Computed values

Formula  Method  Fermi-surface-averaged screened Coulomb interaction μ
C14 Laves phase TmRu2  a calculation of the electrons' pair interaction (RPA screening on LDA's bands)  0.37